formula	space group	case	functional	remark	result
GdMnGe2O7	Cmme	neutral Gd-on-Mn antisite, 44-atom cell	PBEsol+DMFT	-	largest persistent d-electron local moment in the paramagnet 3.917 Bohr magnetons; largest instantaneous d-shell magnetic moment 3.993 Bohr magnetons
half-Heusler HfRhAs	-	-	DFT-LDA	doubtful: the gap is so narrow that the bands may be inverted	average electron effective mass 0.11 m0
orthorhombic TiMo	Pmmn, No. 59	neutral antisite Ti on the Mo sublattice (8-fold site), in the titanium-rich limit, using a cell of 32 atoms	hybrid DFT (HSE06)	doubtful: it includes the strain energy of another functional's geometry	defect formation energy 0.36 eV
tetragonal NaPoSe2(101) surface	I4_1/amd, No. 141	16.0 Å slab	hybrid DFT (HSE06)	doubtful: it includes the strain energy of another functional's geometry	surface formation energy 0.16 J/m2